Calculated properties

The (100) face of intermetallic CoPt3 in I4/mmm (5.7 Å slab) was studied in hybrid DFT (HSE06), where its calculated E_g equals 0.0 eV. intermetallic NiTl6 in P4/mmm was studied in PBEsol+DMFT, where its calculated E_g equals 0.0 eV. Within hybrid DFT (HSE06), the (10-10) surface of NiGaF6 in R-3 (7.1 Å film) is found to have a calculated E_g of 2.7 eV. intermetallic Ta3Sn in Pm-3n was studied in vdW-DF-cx, where its calculated E_g equals 0.0 eV. As measured, Ta3Sn (Pm-3n) has a band gap of 0 eV (A15, a metal, no gap).